{"formula": "TiTa2Re2", "sg": "I4/mmm", "xc": "GGA-PBEsol", "ρph(300 K) along the highest-conductivity axis, with SOC [uOhm cm]": 7.62, "resistivity anisotropy ρ_max/ρ_min with SOC": 3.05, "ρph(77 K) from Ziman's formula (SOC included) [uOhm cm]": 1.28, "temperature coefficient of the phonon-limited resistivity at 300 K with spin-orbit coupling [% per K]": 0.373, "Drude scattering time τ at 300 K (with SOC) [fs]": 17.5, "Drude plasma frequency ωp from PBEsol with SOC [eV]": 5.34}
{"formula": "cubic Ru3OsSi4", "sg": "Im-3m, no. 229", "xc": "GGA-PBEsol", "ρph(300 K) along the highest-conductivity axis, with SOC [uOhm cm]": 5.03, "resistivity anisotropy ρ_max/ρ_min with SOC": 1.00, "ρph(77 K) from Ziman's formula (SOC included) [uOhm cm]": 0.70, "temperature coefficient of the phonon-limited resistivity at 300 K with spin-orbit coupling [% per K]": 0.381, "Drude scattering time τ at 300 K (with SOC) [fs]": 32.8, "Drude plasma frequency ωp from PBEsol with SOC [eV]": 5.45}
{"formula": "rhombohedral Pt6SbAsTe2", "sg": "R3m, no. 160", "xc": "GGA-PBEsol", "ρph(300 K) along the highest-conductivity axis, with SOC [uOhm cm]": 18.55, "resistivity anisotropy ρ_max/ρ_min with SOC": 5.07, "ρph(77 K) from Ziman's formula (SOC included) [uOhm cm]": 5.32, "temperature coefficient of the phonon-limited resistivity at 300 K with spin-orbit coupling [% per K]": 0.345, "Drude scattering time τ at 300 K (with SOC) [fs]": 11.0, "Drude plasma frequency ωp from PBEsol with SOC [eV]": 4.19}
{"formula": "D022 TaNi3", "sg": "I4/mmm", "xc": "GGA-PBEsol", "ρph(300 K) along the highest-conductivity axis, with SOC [uOhm cm]": 8.73, "resistivity anisotropy ρ_max/ρ_min with SOC": 1.47, "ρph(77 K) from Ziman's formula (SOC included) [uOhm cm]": 1.24, "temperature coefficient of the phonon-limited resistivity at 300 K with spin-orbit coupling [% per K]": 0.374, "Drude scattering time τ at 300 K (with SOC) [fs]": 27.7, "Drude plasma frequency ωp from PBEsol with SOC [eV]": 4.25}
{"formula": "tetragonal CaPt2AuB", "sg": "P4mm, no. 99", "xc": "GGA-PBEsol", "ρph(300 K) along the highest-conductivity axis, with SOC [uOhm cm]": 8.18, "resistivity anisotropy ρ_max/ρ_min with SOC": 1.10, "ρph(77 K) from Ziman's formula (SOC included) [uOhm cm]": 1.54, "temperature coefficient of the phonon-limited resistivity at 300 K with spin-orbit coupling [% per K]": 0.379, "Drude scattering time τ at 300 K (with SOC) [fs]": 35.5, "Drude plasma frequency ωp from PBEsol with SOC [eV]": 3.98}
{"formula": "trigonal Po2Te", "sg": "P-3m1, no. 164", "xc": "GGA-PBEsol", "ρph(300 K) along the highest-conductivity axis, with SOC [uOhm cm]": 27.66, "resistivity anisotropy ρ_max/ρ_min with SOC": 1.02, "ρph(77 K) from Ziman's formula (SOC included) [uOhm cm]": 6.44, "temperature coefficient of the phonon-limited resistivity at 300 K with spin-orbit coupling [% per K]": 0.339, "Drude scattering time τ at 300 K (with SOC) [fs]": 4.5, "Drude plasma frequency ωp from PBEsol with SOC [eV]": 6.21}
{"formula": "cubic LiCuSb", "sg": "F-43m, no. 216", "xc": "GGA-PBEsol", "ρph(300 K) along the highest-conductivity axis, with SOC [uOhm cm]": 8.41, "resistivity anisotropy ρ_max/ρ_min with SOC": 1.00, "ρph(77 K) from Ziman's formula (SOC included) [uOhm cm]": 1.32, "temperature coefficient of the phonon-limited resistivity at 300 K with spin-orbit coupling [% per K]": 0.368, "Drude scattering time τ at 300 K (with SOC) [fs]": 14.0, "Drude plasma frequency ωp from PBEsol with SOC [eV]": 6.45}